First-principles data

optPBE-vdW predicts that the (010) surface of HfMoN2 in Pnma (7.5 Å film) (remark: doubtful: it includes the strain energy of another functional's geometry) has a surface energy of 2.42 J/m².
SOGGA gives the (11-20) surface of V2RhC in P63/mmc (7.1 Å film) (remark: doubtful: it includes the strain energy of another functional's geometry) a surface energy of 3.28 J/m².
HSE06 predicts that the (110) surface of LaYAgZn in P4mm (5.1 Å film) (remark: doubtful: it includes the strain energy of another functional's geometry) has a surface energy of 0.97 J/m².
r2SCAN predicts that a V$_{4}$Fe$_{5}$Ga(110) slab in P4/mmm (slab thickness = 8.0 Å) (remark: doubtful: it includes the strain energy of another functional's geometry) has a surface energy of 2.36 J/m².
r2SCAN gives a Ra$_{2}$GeO$_{4}$(100) slab in I4/mmm (slab thickness = 10.1 Å) a surface energy of 0.92 J/m².
PBEsol predicts that the (10-10) surface of URhIn in P-62m (18.5 Å film) has a surface energy of 1.55 J/m².
r2SCAN gives a TiGeN$_{2}$O(010) slab in Cc (slab thickness = 12.0 Å) a surface energy of 1.48 J/m².
r2SCAN+rVV10+SOC predicts that a W$_{7}$Ag(010) slab in Cmmm (slab thickness = 6.6 Å) (remark: doubtful: it includes the strain energy of another functional's geometry) has a surface energy of 3.50 J/m².